Computed values

Calculations on Co4InTl (space group P-6m2) (at 6 GPa) with LDA yield a change in volume of -3.101 %.